First-principles data

r2SCAN meta-GGA run on amorphous InGaZnO4, Zn atom (bonded to 4 O; 3.60 Å from the defect) at an O vacancy (charge 0; the missing O was bonded to 2 In and 2 Zn; nearest metals In at 1.7 Å, Zn at 1.8 Å, In at 2.4 Å, Ga at 3.0 Å and Zn at 3.5 Å) (remark: not checked against measurements; a learned potential made the glass; includes a lasting rearrangement of the glass; with the core hole its sign may differ) finished: Zn 1s binding energy shift in the initial-state approximation, relative to the Zn mean in the pristine film = -0.41 eV, initial-state contribution to the Zn 1s binding energy shift, referenced to the same atom with no defect present = -0.28 eV
r2SCAN meta-GGA run on amorphous InZnO_x (In/Zn = 1/5), Zn atom (neighbours O at 1.97, 1.97, 1.99 and 2.02 Å; nearest metal Zn at 2.89 Å; 3.48 Å from the defect) at an O vacancy (charge +2; the missing O was bonded to 4 Zn; nearest metals Zn at 1.9 Å, Zn at 2.0 Å, Zn at 2.1 Å, Zn at 2.5 Å and Zn at 2.9 Å) (remark: not checked against measurements; a learned potential made the glass; without the cell's charged background, about 0.2 eV higher per unit of positive charge; with the core hole its sign may differ) finished: Zn 1s binding energy shift in the initial-state approximation, relative to the Zn mean in the pristine film = -0.07 eV, initial-state contribution to the Zn 1s binding energy shift, referenced to the same atom with no defect present = -1.10 eV
r2SCAN meta-GGA run on amorphous In-Ga-Zn oxide (In:Ga:Zn = 1:1:4), Zn atom (bonded to 4 O; 3.49 Å from the defect) at an O vacancy (charge +2; the missing O was bonded to 2 Ga and 1 Zn; nearest metals Zn at 2.6 Å, Ga at 3.0 Å, Zn at 3.1 Å, Ga at 3.1 Å and In at 3.1 Å) (remark: not checked against measurements; a learned potential made the glass; includes a lasting rearrangement of the glass; without the cell's charged background, about 0.2 eV higher per unit of positive charge; with the core hole its sign may differ) finished: Zn 1s binding energy shift in the initial-state approximation, relative to the Zn mean in the pristine film = 0.48 eV, initial-state contribution to the Zn 1s binding energy shift, referenced to the same atom with no defect present = -0.03 eV
r2SCAN meta-GGA run on a-In–Ga–Zn–O with cation ratio In:Ga:Zn = 1:3:6, Zn atom (bonded to 4 O; 3.30 Å from the defect) at an O vacancy holding two H (charge 0; as two H on metals; the missing O was bonded to 1 Ga and 3 Zn; nearest metals Zn at 2.0 Å, Zn at 2.1 Å, Ga at 2.6 Å, Zn at 2.8 Å and Zn at 3.3 Å) (remark: not checked against measurements; a learned potential made the glass; with the core hole its sign may differ) finished: Zn 1s binding energy shift in the initial-state approximation, relative to the Zn mean in the pristine film = -0.29 eV, initial-state contribution to the Zn 1s binding energy shift, referenced to the same atom with no defect present = -0.20 eV
r2SCAN meta-GGA run on a-In–Ga–Zn–O with cation ratio In:Ga:Zn = 5:1:3, Zn atom (bonded to 4 O and 1 H; to 4 O without the defect; 1.86 Å from the defect) at interstitial H (charge -1; as H on metal; nearest metals In at 1.8 Å, Zn at 1.9 Å, In at 2.7 Å, Zn at 2.8 Å and Zn at 3.6 Å) (remark: not checked against measurements; a learned potential made the glass; usually not the lowest form at this charge; without the cell's charged background, about 0.2 eV higher per unit of positive charge; with the core hole its sign may differ) finished: Zn 1s binding energy shift in the initial-state approximation, relative to the Zn mean in the pristine film = -0.29 eV, initial-state contribution to the Zn 1s binding energy shift, referenced to the same atom with no defect present = -0.15 eV
r2SCAN meta-GGA run on amorphous InZnO_x (In/Zn = 1/3), Zn atom (bonded to 4 O; 2.40 Å from the defect) at an O vacancy (charge 0; the missing O was bonded to 1 In and 3 Zn; nearest metals Zn at 1.7 Å, In at 1.9 Å, Zn at 2.1 Å, Zn at 2.4 Å and Zn at 3.2 Å) (remark: not checked against measurements; a learned potential made the glass; it may ionize in a larger cell; with the core hole its sign may differ) finished: Zn 1s binding energy shift in the initial-state approximation, relative to the Zn mean in the pristine film = 0.25 eV, initial-state contribution to the Zn 1s binding energy shift, referenced to the same atom with no defect present = 0.52 eV
r2SCAN meta-GGA run on a-In–Ga–Zn–O with cation ratio In:Ga:Zn = 1:2:1, Zn atom (bonded to 4 O; 3.55 Å from the defect) at an O vacancy holding one H (charge +1; as H on metal; the missing O was bonded to 1 In, 1 Ga and 1 Zn; nearest metals Ga at 1.8 Å, In at 2.1 Å, Zn at 2.5 Å, Ga at 2.8 Å and Zn at 3.4 Å) (remark: not checked against measurements; a learned potential made the glass; without the cell's charged background, about 0.2 eV higher per unit of positive charge; with the core hole its sign may differ) finished: Zn 1s binding energy shift in the initial-state approximation, relative to the Zn mean in the pristine film = -0.07 eV, initial-state contribution to the Zn 1s binding energy shift, referenced to the same atom with no defect present = 0.14 eV
r2SCAN meta-GGA run on amorphous In-Ga-Zn oxide (In:Ga:Zn = 2:1:2), Zn atom (bonded to 4 O; 3.57 Å from the defect) at interstitial H (charge -1; as H on metal; nearest metals Zn at 1.6 Å, In at 2.0 Å, Zn at 2.8 Å, Zn at 3.5 Å and Zn at 3.6 Å) (remark: not checked against measurements; a learned potential made the glass; usually not the lowest form at this charge; without the cell's charged background, about 0.2 eV higher per unit of positive charge; with the core hole its sign may differ) finished: Zn 1s binding energy shift in the initial-state approximation, relative to the Zn mean in the pristine film = -0.13 eV, initial-state contribution to the Zn 1s binding energy shift, referenced to the same atom with no defect present = -0.04 eV